DFT results

Compound; Space group; System; Functional; Remark; Result
amorphous multicomponent oxide with In, Ga and Zn cations in a mole ratio of 5:1:3; -; "O atom (neighbours Zn at 1.93 Å (which has 4 O), Zn at 1.97 Å (4 O), Zn at 1.98 Å (4 O), In at 2.40 Å (5 O); 3.06 Å from the defect) at an O vacancy (charge 0; the missing O was bonded to 3 In and 1 Zn; nearest metals Zn at 1.7 Å, In at 2.0 Å, In at 2.2 Å, In at 2.8 Å and Zn at 3.0 Å)"; HSE06 ΔSCF on r²SCAN geometries; "not checked against measurements; a learned potential made the glass; it may ionize in a larger cell"; O 1s binding energy relative to the average for oxygen in the defect-free film -0.51 eV
O vacancy capturing one H in amorphous In-Ti-O (In:Ti = 5:1); -; -; r2SCAN meta-GGA; "a learned potential made the glass; not checked against measurements; in r2SCAN it would probably ionise first at some sites"; "site-to-site standard deviation of the minimum single-hop barrier from metal-bound H to a hydroxyl, q = +1 0.47 eV; std. dev. of the lowest single-hop energy barrier over sites, H migration among metal sites, charge state +1 0.67 eV"
Rh; Fm-3m; defect pair of interstitial oxygen and off-center fluorine substituting for rhodium, supercell of 108 sites, d(F–O) = 2.81 Å, no host neighbors in common, CN(F–Rh) = 3, CN(O–Rh) = 4; r2SCAN meta-GGA; -; d_min(O-Rh) 1.91 Å
held-flat layered hexagonal AlN with 6.25% O substituting on the anion sublattice and 2.08% charge-compensating vacancies on the cation sublattice; -; clamped to the wurtzite phase's (0001) plane at +3% biaxial strain, Al47N45O3 cell; r2SCAN meta-GGA; not checked against measurements; "lattice parameter a 3.201 Å; c-axis lattice constant 4.245 Å"
non-crystalline In-Ga oxide of metal composition In:Ga = 1:5; -; "O atom (bonded to 1 In and 3 Ga; to 1 In and 2 Ga without the defect; 3.80 Å from the defect) at an O vacancy (charge 0; the missing O was bonded to 4 Ga; nearest metals Ga at 1.5 Å, Ga at 2.0 Å, Ga at 2.3 Å, Ga at 2.4 Å and Ga at 3.3 Å)"; r2SCAN meta-GGA; "such values missed their lab check; a learned potential made the glass"; "C_Q(¹⁷O) 1.83 MHz; EFG asymmetry parameter η 0.70"
amorphous SiO2 with 4.1 OH per nm²; -; band of the symmetric N-C stretch of CH3 bonded to N (one mode per cell) at the reacting site before the step O-H* + (O)2Hf(C5H5)(NMe2)* → (O)3Hf(C5H5)* + HNMe2 (earlier: HfCp(NMe2)3 binds at O-H and loses NMe2 as HNMe2, then the grafted group loses NMe2 as HNMe2 to another O-H), 1.5 nm² cell; rev-vdW-DF2; "such values missed their lab check in r2SCAN+rVV10; one small patch, and a learned potential made the glass"; band position (harmonic approximation) 941 cm^-1
nitrogen substituting for oxygen near the interface of amorphous HfO2 on amorphous InGa3Zn2O8; -; 1.1 Å into the amorphous HfO2 from interface 1, at a site bonded to 3 Hf, Fermi level at the VBM of amorphous InGa3Zn2O8, against N2 molecules and O2 molecules; r2SCAN meta-GGA; "one site in one model; not checked against measurements"; "formation energy for a defect charge of 0 5.30 eV; formation energy for a defect charge of -1 6.58 eV"
praseodymium-doped tetragonal ZrO2 (space group P42/nmc) with Pr on 12.5% of its cation sites and compensating vacancies on 3.12% of its O sites; -; 0 GPa, Zr28Pr4O62 quasirandom supercell, single configuration; r²SCAN+rVV10; not checked against measurements; "pseudocubic short-axis length 5.151 Å; middle pseudocubic lattice parameter 5.154 Å; longest pseudocubic lattice parameter 5.195 Å"
the reaction CH3N(CH3)CH2CHN(CH3)CH3* → CH3N(CH3)CH2CH* + N(CH3)2* on Co/Si-terminated CoSi2(110); -; -; harmonic transition-state theory on rev-vdW-DF2; this method missed its lab check on barriers; "log10 of the forward rate coefficient in s⁻¹ at 200 °C 4.6; log10 of the forward rate coefficient in s⁻¹ at 300 °C 6.2; log10 of the forward rate coefficient in s⁻¹ at 400 °C 7.3; log10 k_b (s⁻¹ per site, unit coverages) at 300 °C -2.6"
a-InGaZnO4 model prepared by cooling at 270 K/ps; -; "O atom (bonded to 1 Ga and 2 Zn; to 1 Ga and 3 Zn without the defect; 2.84 Å from the defect) at interstitial H (charge +1; as a hydroxyl; nearest metals Zn at 2.3 Å, Zn at 2.6 Å, In at 2.7 Å, Ga at 2.7 Å and Zn at 2.7 Å)"; r2SCAN meta-GGA; "not checked against measurements; a learned potential made the glass; without the cell's charged background, about 0.2 eV higher per unit of positive charge; with the core hole its sign may differ"; "initial-state O 1s core-level binding energy shift relative to the O average in the defect-free film -0.78 eV; change in the atom's initial-state O 1s binding energy on introducing the defect -0.10 eV"
non-crystalline Ga-Zn oxide of metal composition Ga:Zn = 2:1; -; Ga atom (bonded to 4 O at 1.80 to 1.90 Å), pristine, quenched model 3; r²SCAN with semicore states; "such values missed their lab check; a learned potential made the glass"; ⁷¹Ga C_Q 17.7 MHz
Mg/Hf co-substituted wurtzite AlN with cation-site fractions of 8.33% Mg and 8.33% Hf; -; (0001) film, biaxial strain ε = +1%, one Al40Mg4Hf4N48 quasirandom cell, lowest-lying unconstrained +P to −P path found, 48 f.u.; r²SCAN+rVV10; -; "V/N_cation at the transition state 22.08 Å^3; c/a (TS) 1.552; theoretical band-gap energy (at the transition state) 2.91 eV"
H/diamond(001)-(2×1); -; neutral S atom on C's site, 1.01 nm² slab cell; r²SCAN+rVV10; "a carrier lies partly on the slab's underside; the dopant has lost some of that site's bonds"; "Bader charge of S in the first subsurface layer 0.38 e; Bader charge of the S atom (in the third atomic layer (under a dimer row)) 0.52 e"
H-decorated V_N near the interface between SiO2 and GaN(1-100); -; 0.5 angstroms inside the GaN from interface 1; TASK; "one site in one model; the passivant doesn't stay bonded at the defect; includes a wider rearrangement of the stack; its depth differs with its charge; the same calculation in HSE06 missed its lab check"; E_t − E_v (+4/+2), GaN 0.37 eV
AlOs; Pm-3m; isolated [100] nanowire with a diameter of 1.17 nm, made, Al12Os12 per period, 24 atoms in total; r2SCAN meta-GGA; magnetic here, unlike the bulk, perhaps spuriously; "mean relative bond-length change Δd/d_0 on relaxing the ideal bulk-truncated structure -1.1 %; largest center-to-center distance between atoms across the nanowire 11.4 Å"
4H-SiC; P63mc; Fe on C's site, 4H polytype, quasi-cubic (k) C site, charge +2, 2 unpaired electrons, Fe relaxed off the site; HSE06 (partly with r²SCAN force constants) + T-matrix; "not checked against measurements; the defect's scattering is probably a little low; a charged defect's resonance can depend on the cell's size; leaves out scattering by the defect's spin or reorientation; from a small supercell, whose images affect the defect strongly"; lowest phonon resonance frequency (sharp or broad resonance) in the scattering phase shifts 3.7 THz